According to LDA on rescaled PBEsol geometries, the open step along [11-2] on the (111) surface of NiSi2 (fluorite structure, unreconstructed, terrace ending in a whole Si-Ni-Si layer, one layer high, from the vicinal (597) surface with terraces 13.3 Å wide, third lowest-energy edge termination in PBEsol at midway chemical potentials, whose least coordinated atom is Ni with 4 neighbours, with 1 fewer Si atom per period than the crystal and its terraces would have) (remark: the same calculation in r2SCAN+rVV10 missed its lab check) has a formation energy per step period at the center of the chemical potential range bounded by the pure elements of 1467 meV, a step energy per unit length at chemical potentials midway between the pure-element limits of 223.3 meV/Å, a formation energy per step period at the chemical potential of elemental nickel of 1122 meV and a formation energy per step period at the chemical potential of elemental silicon of 1812 meV.

At the r2SCAN+rVV10 on rescaled PBEsol geometries level, the step along [001] on the (110) surface of iridium (Ir) (Fm-3m, cubic) (non-reconstructed (430) vicinal slab, 1 ML step height, 9.5 Å terrace width) (remark: this method missed its lab check; not converged with the slab's thickness or the k-mesh) shows an energy to form one repeat length of step edge of 306 meV and a step energy per unit length of 79.5 meV/Å.